- L10 MnAl, iron substituting for aluminum (Fe_Al), 1 in 16: r²SCAN+rVV10 (remark: doubtful) net spin moment of the cell 45.83 μB